* La-substituted m-phase HfO<sub>2</sub> (P21/c) with a La cation fraction of 6.25% and a compensating O-vacancy fraction of 1.56%, film constrained in plane to the (001) net of the polar phase, biaxially strained by +2%, own lowest-energy orientation, alloy modeled by one Hf<sub>30</sub>La<sub>2</sub>O<sub>63</sub> SQS: r2SCAN+rVV10 cell volume per cation 35.06 Å³, mean in-plane stress (tensile positive) -0.5 GPa
* surface-bound C<sub>2</sub>H<sub>6</sub> on aluminum-terminated Al<sub>3</sub>Ta(110): r2SCAN+rVV10//rev-vdW-DF2 (remark: the same calculation in rev-vdW-DF2 missed its lab check on binding energies) ΔG<sub>ads</sub> (harmonic approximation, 200 °C, 10 Pa) 0.73 eV, ΔG<sub>ads</sub> (harmonic approximation, 300 °C, 10 Pa) 0.92 eV, ΔG<sub>ads</sub> (harmonic approximation, 400 °C, 10 Pa) 1.09 eV
* gas-phase dissociation AlH3(thf)⁻ (in loosely held pieces) → AlH3⁻ + THF, thf: tetrahydrofuran: ωB97M-V//ωB97X-D3(BJ) (remark: not checked against measurements; the ion is at best metastable; a dipole-bound anion wouldn't show in this basis) dissociation energy at 0 K 0.27 eV
* amorphous In-Zn-O with In:Zn = 2:1, O atom (bonded to 4 In; 2.97 Å from the defect) at interstitial H (charge -1; as H on metal; nearest metals In at 1.8 Å, In at 2.1 Å, In at 2.7 Å, Zn at 3.1 Å and Zn at 3.4 Å): r²SCAN (remark: such values missed their lab check; a learned potential made the glass; usually not the lowest form at this charge) ¹⁷O QCC (C_Q) -1.84 MHz, EFG asymmetry parameter η 0.79
* m-HfO<sub>2</sub> (011) slab in vacuum (P21/c, 5 cation layers), without adsorbed species: r2SCAN+rVV10 (remark: not checked against measurements) average bond length in cation layer 1 from the surface with the higher vacuum level 2.050 Å, average bond length in cation layer 2 from the surface with the higher vacuum level 2.100 Å, average bond length in cation layer 3 from the surface with the higher vacuum level 2.123 Å, average bond length in cation layer 4 from the surface with the higher vacuum level 2.119 Å, average bond length in cation layer 5 from the surface with the higher vacuum level 2.062 Å
* C (Fd-3m), interstitial Br, in the lowest form on its migration path: r²SCAN (remark: depends on the cell's size; this method missed its lab check) relaxation volume in charge state -1 with the Fermi level at the valence band maximum 25.9 Å³, relaxation volume in charge state -1 with the Fermi level at the conduction band minimum 25.0 Å³
* methylated amorphous SiO<sub>2</sub> with 2.8 Si-CH<sub>3</sub>/nm² and 1.4 OH/nm² (model of SiOCH), bis(2,4-dimethylpentadienyl)ruthenium adsorbed on a full inhibitor layer of bis(dimethylamino)dimethylsilane (bound by SiMe2(NMe2)2 + H* → SiC4H12N* + C2H7N; 0.7 per nm²), at a gas pressure of 10 Pa, in a 1.45 nm² simulation cell: transition-state theory on rev-vdW-DF2//r2SCAN+rVV10 (remark: not checked against measurements; one patch of a glass that a learned potential made; the slab may have a lower form; with estimated vibrations) log10 of the equilibrium fractional coverage of the molecular (non-dissociated) precursor state at 250 °C, ignoring its reactions -9.6
* 4H-SiC, point defect Hg<sub>Si</sub>, minimum-energy configuration at every charge state: HSE06 (remark: not checked against measurements) relaxation volume in charge state -2 with the Fermi level at the valence band maximum 12.1 Å³, relaxation volume in charge state -2 with the Fermi level at the conduction band minimum 11.4 Å³, ∂E^f/∂ε<sub>biax</sub>, (001) plane, tensile ε > 0, q = -2, E<sub>F</sub> = VBM -247 meV/%, strain sensitivity of the charged-state formation energy at the VBM, q = -2, uniaxial tensile stress along [100], signed per unit tensile strain -98 meV/%
* wurtzite AlN co-doped with Mg (25% of cation sites) and Si (25% of cation sites), zero pressure, single Al<sub>24</sub>Mg<sub>12</sub>Si<sub>12</sub>N<sub>48</sub> SQS realization, uniform (no nucleation or domain walls) switching through the layered hexagonal structure: r2SCAN+rVV10 mean anion displacement between the two polarization states, relative to the cations 1.171 Å, effective charge per anion over the polarization reversal path -2.99 e
* amorphous InGaZnO4, O atom (neighbours Ga at 1.81 Å (which has 4 O), Zn at 1.86 Å (3 O), Zn at 2.03 Å (4 O); 3.14 Å from the defect) at an O vacancy (charge 0; the missing O was bonded to 1 In, 1 Ga and 1 Zn; nearest metals In at 1.6 Å, Ga at 1.7 Å, Zn at 2.2 Å, Zn at 3.0 Å and Ga at 3.6 Å): r²SCAN (remark: not checked against measurements; a learned potential made the glass; with the core hole its sign may differ) initial-state chemical shift of the O 1s binding energy from its mean in the defect-free film -0.22 eV, initial-state O 1s core-level shift (CLS) from the same atom's binding energy in the pristine structure 0.23 eV
* (2×1) O/Mo(110) surface (1/2 ML O in 3-fold hollows) with an additional 21.5 adsorbed F per nm², reaction 1/2 F2(g) → F(surface), 1.12 nm² surface cell: r2SCAN+rVV10 (remark: this method missed its lab check; a rebuilt layer, which a real surface needn't reach) mean reaction energy between zero coverage and this coverage -3.59 eV, average ΔE of reaction over the coverage range from 14.3 per nm² to the present coverage -3.60 eV
* an O vacancy in amorphous In-Ga-Zn oxide (In:Ga:Zn = 5:1:3), Fermi level at the conduction band minimum, against ½O2: HSE06 (remark: a learned potential made the glass; not checked against measurements) standard deviation across samples of the minimum formation energy over all sites, charge +2 0.11 eV, standard deviation across samples of the minimum formation energy over all sites, charge 0 0.20 eV
* the gas-phase dissociative ionization e⁻ + BiI3 → BiI2⁺ + I + 2 e⁻: CCSD(T)//ωB97X-D3(BJ) (remark: not checked against measurements) thermodynamic threshold energy at 0 K 9.50 eV
* adlayer of MeCp on Al/Sc-terminated Al3Sc(111), surface cell area 1.16 nm²: rev-vdW-DF2 (remark: not checked against measurements) average formation energy per adsorbate at a coverage of 0.9 nm⁻², relative to gas-phase CH<sub>4</sub> and H<sub>2</sub> 4.85 eV, average formation energy per adsorbate at a coverage of 1.7 nm⁻², relative to gas-phase CH<sub>4</sub> and H<sub>2</sub> 4.94 eV, average formation energy per adsorbate at a coverage of 2.6 nm⁻², relative to gas-phase CH<sub>4</sub> and H<sub>2</sub> 5.08 eV
* wurtzite Al<sub>0.83</sub>Sc<sub>0.17</sub>N with 16.7% Gd on the cation sublattice, zero pressure, single Al<sub>32</sub>Sc<sub>8</sub>Gd<sub>8</sub>N<sub>48</sub> SQS realization, uniform (no nucleation or domain walls) switching through the layered hexagonal structure: PBEsol (remark: not checked against measurements) polarisation switching barrier 134.0 meV per formula unit, energy difference between the reversed and initial states at fixed dopant positions -11.8 meV per formula unit
* Si(100)-(2×1):Cl with Cl–Si–Si–Cl dimers, C atom (in C3H6O; bonded to O and 2 C, and to Si of the surface) of reacted acetone (inserted into a surface Si-Si bond), surface concentration Γ = 0.85 nm⁻²: HSE06 ΔSCF on r2SCAN+rVV10 geometries (remark: other products may be lower) BE(C 1s) relative to E<sub>vac</sub> of the surface prior to adsorption (single-line experimental calibration) 291.22 eV